Compound	Case	Method	Smallest in absolute value of the three ⁹Be principal hyperfine couplings [MHz]	Intermediate-magnitude principal ⁹Be hyperfine value [MHz]	Largest-magnitude principal ⁹Be hyperfine value [MHz]
cubic diamond (C)	substitutional Be, charge +1, spin 3/2, about Td symmetry, nucleus: Be with 4 C at 1.69 to 1.70 Å, part of the defect and with the most spin	HSE06	3.04	3.04	3.04
corundum (Al2O3)	Be-for-Al substitution, charge +1, spin 1, about C1 symmetry, nucleus: Be with 3 O at 1.58 to 1.60 Å, part of the defect, 2.8 Å from the atom with the most spin	HSE06	-0.24	0.38	0.63